First-principles data

## TiN(100) (clean surface), surface Ti atom (bonded to 5 N, and to N of the adsorbate; 0.1 Å below the adsorbate-free surface's top heavy atom) beside intact adsorbed NEt3, adsorbed at an areal density of 0.86/nm²
r2SCAN+rVV10 results
d_min(Ti–N): 2.08 Å
longest Ti-N bond distance: 2.12 Å
distance from surface Ti to the bonded N atom of the adsorbate: 2.61 Å